DFT results

## triclinic HgGaTeI3 (space group P1)
r2SCAN+rVV10 results
atomic volume: 38.9 Å³/atom